## hexagonal Ti(0001)/rhombohedral CaGa$_{2}$As$_{2}$(10$\bar{1}$4)
r²SCAN+rVV10 results
shortest interatomic distance across the interface: 2.52 angstrom
interfacial dipole: 1.28 eV

## tetragonal WB(001)/rhombohedral Sb$_{2}$Te$_{3}$(0001)
r²SCAN+rVV10 results
shortest interatomic distance across the interface: 2.57 angstrom
interfacial dipole: 0.36 eV

## Fm-3m Co2FeAl(110) on Imma SiB3(110)
r²SCAN+rVV10 results
shortest interatomic distance across the interface: 1.99 angstrom
interfacial dipole: 0.64 eV

## orthorhombic YF$_{3}$(010)/cubic C(110)
r²SCAN+rVV10 results
shortest interatomic distance across the interface: 2.68 angstrom